DFT results

Within DFT-HSE06, S_I (next to 2 Ca and 1 Sr) in a sheet of CaI6Sr2 (1/18 substitution) is found to have an IP of 7.2 eV.
The (110) surface of half-Heusler LuPtSb (F-43m) (6.8 Å film) was studied in HISS, where its IP equals 4.2 eV.
the (10-10) Br3Ce surface (P6_3/m, no. 176) (13.8 Å thick) was studied in DFT-HSE06, where its IP equals 7.7 eV.
The (100) surface of Sc2Ga3AlN6 (C2/m) (9.1 Å film) was studied in DFT-r2SCAN, where its IP equals 4.4 eV.